Computed values

Ni2H3 (#164) by r²SCAN → ΔE_f 0.03 eV/atom
Y(NH2)3 (P-1) by r2SCAN+D3 → ΔE_f -0.68 eV/atom
Ta2B (#87) by r²SCAN → ΔE_f -0.59 eV/atom
Pb3SnSe3I2 (#156) by r2SCAN+rVV10 → ΔE_f -0.62 eV/atom
BaRhInSn2 (#107) by r²SCAN → ΔE_f -0.61 eV/atom
ScHfN2 (#227) by r²SCAN → ΔE_f -2.11 eV/atom
YInSb2O8 (#3) by r²SCAN → ΔE_f -2.15 eV/atom
NbOI2 (#5) by optB86b-vdW → ΔE_f -1.36 eV/atom